Crystal & Space group & Theory & Electron effective mass m* [m_0] \\
\hline
LuLa$_5$O$_9$ & Cm, No. 8 & GGA-PBEsol & 1.54 \\
CdHgBr4 & P-4m2 & r2SCAN+rVV10 & 0.31 \\